DFT results

formula	system	method	remark	work function of the uncoated surface [eV]
bare θ-TaN(0001), Ta termination	ordered monolayer of the amine C6H7N (R-NH2 → RNH2*, R = phenyl), packing density 3.84 molecules/nm², 2 per supercell	optB88-vdW on rev-vdW-DF2 geometries	not checked against measurements; noisy by about 0.05 eV	5.26